Simulation summary

Crystal, Case, Method, Remark, log10 of the pseudo-first-order Eyring rate constant per bond in s⁻¹ at 80 °C and 1 mol/L etchant, log10 of the pseudo-first-order Eyring rate constant per bond in s⁻¹ at 160 °C and 1 mol/L etchant
the aqueous cleavage of the Y-O bond of Y(OH)2(H2O)-OY(OH)2(H2O) (a cluster model of Y2O3) by H3PO4, "3 further explicit waters, etchant at 1 mol/L, a path on which the metal first binds the new group", ωB97M-V/C-PCM//B3LYP-D4, "this method missed its lab check; the change with temperature is unreliable; the metal has fewer neighbors than in many solids, so may react far more easily than its film; the metal may hold too few waters; ωB97M-V's barriers on metals are below measured ones; forms with a further bridge, which can be much lower, were left out", 2.7, 4.5